Computed values

formula & system & theory & remark & result \\
\hline
amorphous Fe83B12Co5 & - & r²SCAN & a learned potential made the glass; this method failed its lab check & lattice thermal conductivity at 300 K 0.96 W/m·K \\
amorphous O$_{66.67}$Si$_{33.33}$ & barium incorporated on the silicon site (Ba$_{\mathrm{Si}}$) & HSE06 & this method missed its lab check; a learned potential made the glass; HSE06 spreads holes too much in silica & std. dev. over sites, vertical level vs. VBM, -1 → 0 0.24 eV; std. dev. over sites, vertical level vs. VBM, -1 → -2 0.56 eV; std. dev. over sites, vertical level vs. VBM, -2 → -1 0.06 eV \\
amorphous Ge$_{49}$Te$_{32}$Se$_{19}$ & - & r²SCAN with HSE06's shift & a learned potential made the glass & refractive index n at λ = 1550 nm 4.211 \\
amorphous Si67N17H16 at 2.361 g/cm³ & - & r²SCAN+rVV10 & a learned potential made the glass & Cahill-Pohl lower limit to the thermal conductivity at 300 K 1.2 W/m·K; Cahill-Pohl minimum thermal conductivity at high temperature 1.5 W/m·K; longitudinal sound velocity 7.75 km/s; shear wave speed 4.46 km/s \\
amorphous Fe71Co19B10 & - & r²SCAN & a learned potential made the glass & material density 7.717 g cm⁻³; average number of nearest neighbors per atom 12.425; average bond length 2.514 Å; formation energy relative to the pure elements 0.060 eV per atom \\
amorphous Te$_{62}$Si$_{28}$Ge$_{10}$ & - & r²SCAN+rVV10 & a learned potential made the glass & material density 4.491 g cm⁻³; modulus of elasticity 19.267 GPa; average number of nearest neighbors per atom 2.750; average bond length 2.552 Å; formation energy relative to the pure elements 0.027 eV per atom \\
amorphous Te$_{88}$Ge$_{6}$Sb$_{6}$ & - & r²SCAN+rVV10 & a learned potential made the glass & harmonic specific heat at 500 K 0.200 kJ/(kg K); harmonic specific heat at 600 K 0.200 kJ/(kg K) \\
amorphous Zr$_{0.4}$Hf$_{0.39}$Al$_{0.21}$O$_{1.7}$N$_{0.13}$ & - & r²SCAN+rVV10 & a learned potential made the glass; this method failed its lab check; its conductivities tend to be low & AF thermal conductivity at 100 K 0.427 W/m·K; AF thermal conductivity at 150 K 0.613 W/m·K; AF thermal conductivity at 200 K 0.755 W/m·K; AF thermal conductivity at 250 K 0.860 W/m·K; AF thermal conductivity at 400 K 1.03 W/m·K; AF thermal conductivity at 500 K 1.08 W/m·K \\